## α-quartz SiO2 (space group P3221), B_Si-S_O complex, charge -1, C1 symmetry, local vibrational mode: the highest of 2, in a phonon gap
DFT (r2SCAN) results
remark: its lab check passed, but had no case like this
harmonic frequency: 931 cm^-1
harmonic wavenumber ν̃ after ¹¹B → ¹⁰B isotope substitution of the defect boron atom: 952 cm^-1

## Si(100)-2×1 saturated with one NH2 and one H per dimer (NH2 groups aligned on one side of the row), band of the rock of NH2 bonded to Si (3 modes per cell) at the reacting site before the step N-H* + SiMe3(NMe2) → N-SiMe3* + HNMe2, computational cell 1.2 nm² in area
DFT (PBEsol) results
intensity-weighted band centre (harmonic): 828 cm^-1